Calculated properties

[HSE06 (relaxed in HSE06)] molecular N₂ at an interstitial site in a-In-Ga-O (In:Ga atomic ratio 1:2), at a site beside a void where it rests at charge 0 as an N2 molecule, with N bonded to In at 2.55 Å, and N bonded to Ga at 2.12 Å, Fermi level at the conduction band minimum, against N2 gas (remark: a learned potential made the glass; not checked against measurements; without dispersion; one site in one model): E_f (q = 0) = 2.26 eV
[rev-vdW-DF2] Al(acac)(CH₃) adsorbate on the (111) facet of molybdenum, acac: acetylacetonate (remark: this method missed its lab check): formation energy taking Al(s), CH₄(g), H₂O(g) and H₂(g) as the reference states = 0.88 eV
[rev-vdW-DF2] NH₂ adsorbed on Ru/Si-terminated CsCl-type RuSi(110) (remark: this method missed its lab check): formation energy referenced to gas-phase NH₃ and H₂ = -0.31 eV
[r2SCAN] Si vacancy defect near the (001) Si/HfO₂ interface, 1.7 Å into the Si from interface 1, the upper (001) face of Si against HfO2, at a site bonded to 4 Si, Fermi level at the VBM of Si, against Si (remark: one site in one model; the carrier is trapped on other atoms nearby; not checked against measurements): E_f (q = -2) = 4.75 eV
[RPBE//rev-vdW-DF2] CCHCHCCHC* on O-precovered Rh(111), 6.0 O nm⁻², supercell area of 1.01 nm² (remark: the same calculation in rev-vdW-DF2 missed its lab check on clean surfaces): formation energy referenced to gas-phase CH₄ and H₂ = 9.37 eV, coverage-induced change in adsorption energy from the clean surface (positive if weaker) = 1.04 eV
[HSE06 (relaxed in HSE06)] substitutional fluorine impurity (F_O) in amorphous In-Ga-Zn-O of composition In:Ga:Zn = 3:1:2, O site, original bond lengths 1.80 Å (Ga), 2.07 Å (In), 2.24 Å (In), Fermi energy at the CBM, relative to ½F₂ and ½O₂ (remark: a learned potential made the glass; not checked against measurements; one site in one model): E_f (q = +1) = -1.22 eV
[RPBE//rev-vdW-DF2] Al(C2H5)2Cp adsorbed on Al/Ir-terminated IrAl(110) (remark: the same calculation in rev-vdW-DF2 missed its lab check): formation energy (against Al(C2H5)2Cp(g)) = -1.17 eV, E_form (ref. Al(s), CH₄(g), H₂(g)) = 8.58 eV
[HSE06] interstitial H in a non-crystalline In-Ga-Zn mixed oxide (In:Ga:Zn = 1:1:2 by moles of metal), mean of 3 sites, hydroxyl O bonded to 1 Ga + 1 Zn, EF = E_CBM, relative to ½H₂ (remark: a learned potential made the glass; not checked against measurements): E_f (q = +1) = -0.77 eV
[r2SCAN] substitutional chlorine impurity (Cl_O) in amorphous In-Ga-Zn-O of composition In:Ga:Zn = 1:3:2, where the host O had bonds of 1.89 Å to Ga and 1.99, 1.99 and 2.00 Å to Zn, Fermi level at the bottom of the conduction band, with respect to 1/2 Cl₂ and 1/2 O₂ (remark: a learned potential made the glass; not checked against measurements; one site in one model; in a larger cell the conduction band may take its electrons; the ion has left its site, so it's more like an interstitial near a neutral vacancy; includes a lasting rearrangement of the glass): E_f (q = -1) = 3.52 eV
[optB88-vdW//rev-vdW-DF2] Cu(111) with adsorbed CHCHCHCHCHCH (remark: the same calculation in rev-vdW-DF2 missed its lab check): formation energy referenced to gas-phase CH₄ and H₂ = 7.80 eV
[rev-vdW-DF2] H adatom on Ru(0001) precovered with 3.9 CN per nm², supercell area of 1.02 nm² (remark: this method missed its lab check on clean surfaces): formation energy relative to H₂(g) = -0.48 eV, coverage-induced change in adsorption energy from the clean surface (positive if weaker) = 0.14 eV
[rev-vdW-DF2] CCCHCH(O)O adsorbed on W(110) (remark: this method missed its lab check): formation energy (gas-phase references: CH₄, H₂O, H₂) = 2.04 eV
[r2SCAN] interstitial Cl in amorphous InGaZnO4 (cooled at 3 K/ps), at a site where it rests at charge -1 as a chloride ion, with Cl bonded to In at 2.64 Å, Ga at 2.65 Å, Fermi level at the conduction band minimum, against ½Cl2 (remark: a learned potential made the glass; not checked against measurements; one site in one model): E_f (q = -1) = -1.02 eV
[r²SCAN+rVV10//rev-vdW-DF2] Si2 adsorbed on Al/Sc-terminated Al3Sc(111) (remark: the same calculation in rev-vdW-DF2 missed its lab check): formation energy referenced to gas-phase SiH₄ and H₂ = 0.05 eV
[HSE06] interstitial H in a non-crystalline In-Ga-Zn mixed oxide (In:Ga:Zn = 2:1:1 by moles of metal), mean over sites, EF = Ec, versus ½H₂ (remark: a learned potential made the glass; not checked against measurements; some of its traps are shallow in r2SCAN, and may ionise in a larger cell): E_f (q = -1) = 0.76 eV
[HSE06 (relaxed in HSE06)] substitutional N on the O site in amorphous In-Zn-O (In:Zn = 1:2), in place of an O atom that was bonded to Zn at 1.95 and 2.03 Å and In at 2.12 and 2.51 Å, Fermi level at the bottom of the conduction band, with 1/2 N₂ and 1/2 O₂ as references (remark: a learned potential made the glass; not checked against measurements, and a related check on crystals missed; one site in one model): E_f (q = 0) = 4.65 eV, E_f (q = -1) = 4.21 eV
[HISS] hydrogen interstitial close to the amorphous Al₂O₃/amorphous In₃GaZn₂O₈ interface, depth of 0.2 Å in amorphous Al₂O₃ from interface 2, 1 O neighbor(s) in charge state +1, 1 Ga neighbor(s) in charge state -1, EF = E_VBM of a-In₃GaZn₂O₈, referenced to molecular H₂ (remark: one site in one model; not checked against measurements): E_f (q = +1) = -3.88 eV, E_f (q = -1) = 4.19 eV
[optB88-vdW//rev-vdW-DF2] CH₂NCH/NiSi(010) (Ni/Si-terminated, axis convention b < a < c) (remark: the same calculation in rev-vdW-DF2 missed its lab check): formation energy (gas-phase references: CH₄, NH₃, H₂) = 1.84 eV
[optB88-vdW//rev-vdW-DF2] H adatom on Ir(111) precovered with 6.8 CN per nm², supercell area of 1.03 nm² (remark: the same calculation in rev-vdW-DF2 missed its lab check on clean surfaces; the layer rearranges into a higher form than its reference, and a lower one may exist; the search may have missed a lower arrangement of the layer): formation energy relative to H₂(g) = -0.23 eV, coverage-induced change in adsorption energy from the clean surface (positive if weaker) = 0.24 eV
[rev-vdW-DF2] Ni(iPr-dad) adsorbed on Si-terminated NiSi2(111), iPr-dad: 1,4-diisopropyl-1,4-diazabutadiene (remark: this method missed its lab check): formation energy taking Ni(s), CH₄(g), NH₃(g) and H₂(g) as the reference states = 5.65 eV
[HISS] O interstitial in amorphous Ga-Zn-O (Ga:Zn = 1:5), at a site where it rests at charge 0 as a peroxide ion, with O bonded to Zn at 1.93 Å, Zn at 1.95 Å, and O bonded to Zn at 1.95 Å, Ga at 1.98 Å, Fermi level at the conduction band minimum, against ½O2 (remark: a learned potential made the glass; not checked against measurements, and a related check on crystals missed; one site in one model): E_f (q = 0) = 0.77 eV, E_f (q = -2) = -2.20 eV
[HISS] substitutional N on the O site in amorphous In-Ga-O (In:Ga = 1:5), for EF at the conduction band minimum and ½N₂ and ½O₂ reservoirs, at the oxygen site formerly bound to gallium at 1.83, 1.95 and 1.95 Å (remark: a learned potential made the glass; not checked against measurements, and a related check on crystals missed; one site in one model): E_f (q = +1) = 6.33 eV, E_f (q = -1) = 3.84 eV
[r²SCAN+rVV10//rev-vdW-DF2] SiH3SiH2SiH2 adsorbed on Si-terminated C54-TiSi2(111) precovered with 17.6 Ti per nm², 1.36 nm² cell (remark: the same calculation in rev-vdW-DF2 missed its lab check on clean surfaces; the program warned about an electronic state; an adsorbed state may be short-lived): formation energy referenced to gas-phase SiH₄ and H₂ = -2.65 eV, coverage-induced change in adsorption energy from the clean surface (positive if weaker) = -1.85 eV
[r²SCAN+rVV10//rev-vdW-DF2] CH₂CHCHC/NbSi₂(101̄2) (Si-terminated) (remark: the same calculation in rev-vdW-DF2 missed its lab check): formation energy referenced to gas-phase CH₄ and H₂ = 4.23 eV